Simulation summary

Q: What does AM05 give for TaNbVW (F-43m)?
A: The cell volume per atom is 16 Å³ per atom.